Simulation summary

* AuGaO2 (gold gallium oxide) (P6_3/mmc): DFT-PBEsol lowest Γ-point phonon frequency excluding acoustic modes (imaginary reported as negative) 50.32 cm^-1
* Zr2S3Se (Fmm2): HSE06+D3(BJ) lowest Γ-point phonon frequency excluding acoustic modes (imaginary reported as negative) 97.36 cm^-1
* V2PdCuS4 (vanadium palladium copper sulfide) (P312): PET-MAD-S 1.6 (machine-learned potential) lowest Γ-point phonon frequency excluding acoustic modes (imaginary reported as negative) -47.20 cm^-1
* CO2 phase I: SevenNet-l3i5+D3(BJ) (machine-learned potential) lowest Γ-point phonon frequency excluding acoustic modes (imaginary reported as negative) 51.08 cm^-1
* La2Sc3GaN6 (lanthanum scandium gallium nitride) (Pm): PET-OMAD-S (machine-learned potential) lowest Γ-point phonon frequency excluding acoustic modes (imaginary reported as negative) 39.17 cm^-1
* In2Bi intermetallic (Fm-3m): DFT-r2SCAN (remark: doubtful: differences from other cells or methods may come from unequal k-meshes, smearings or other settings) lowest Γ-point phonon frequency excluding acoustic modes (imaginary reported as negative) 72.96 cm^-1
* Sc3O4Br (P4/mmm): MACE-MPA-0 (machine-learned potential) lowest Γ-point phonon frequency excluding acoustic modes (imaginary reported as negative) -53.44 cm^-1
* GeSi7 (P-4m2): SevenNet-0 (machine-learned potential) lowest Γ-point phonon frequency excluding acoustic modes (imaginary reported as negative) 109.2 cm^-1
* Ir3CuAl4 (P2/m): MACE-MPA-0 (machine-learned potential) lowest Γ-point phonon frequency excluding acoustic modes (imaginary reported as negative) 71.62 cm^-1
* MgSc3Ni2 intermetallic (P4/mmm): PET-OMat-S (machine-learned potential) lowest Γ-point phonon frequency excluding acoustic modes (imaginary reported as negative) 86.33 cm^-1
* C15 PuNi2: DFT (LDA) lowest Γ-point phonon frequency excluding acoustic modes (imaginary reported as negative) 91.32 cm^-1
* Co4Ga3Pb (R-3m): MACE-MPA-0 (machine-learned potential) lowest Γ-point phonon frequency excluding acoustic modes (imaginary reported as negative) 84.65 cm^-1
* MgCdSi2As4 (I-4): DFT-PBEsol lowest Γ-point phonon frequency excluding acoustic modes (imaginary reported as negative) 54.83 cm^-1
* BaHfN2O8 (P-3): MACE-MPA-0 (machine-learned potential) lowest Γ-point phonon frequency excluding acoustic modes (imaginary reported as negative) 43.78 cm^-1
* SrLi2Y3S6 (C2/m): DFT-HSE06 lowest Γ-point phonon frequency excluding acoustic modes (imaginary reported as negative) 67.15 cm^-1
* NaGaCl3Br (P1): DFT-PBEsol lowest Γ-point phonon frequency excluding acoustic modes (imaginary reported as negative) 37.85 cm^-1, orientationally averaged electronic relative permittivity εr,∞ 2.677, orientationally averaged refractive index in the long-wavelength limit 1.636